Calculated properties

ordered Cd0.5Hg0.5Se (P4/mmm), at 1 gigapascals by r²SCAN -> relative change in volume ΔV/V0 -1.469 %
AsBiPd12Y2 (I4/mmm) by LDA -> N(E) within ~0.4 eV of EF 0.488 states/eV per atom
BrI6Rb (R-3m) by WC -> theoretical direct gap Eg,dir 0.802 eV
Co6PtRh (P-6m2) by HSE -> heat of formation -0.2 eV/atom
AsBr2Pb4Sb (I-4m2), +1.5% (001) biaxial strain by GGA-PBEsol -> atomic volume 32 Å³ per atom
B3Nb2Zr2 (C2/m) by GGA-PBEsol -> atomic volume 15 Å³ per atom
Cd5Zn2Se7 (R3m) by AM05 -> electron effective mass 0.07 m_e
Co2PdGeSi2 (P4/mmm) by PBEsol+SOC -> N(E) within ~0.2 eV of EF 0.673 states/eV per atom, maximum spin magnetic moment on a single atom 0.470 Bohr magnetons, largest absolute orbital contribution to an atom's magnetic moment 0.022 Bohr magnetons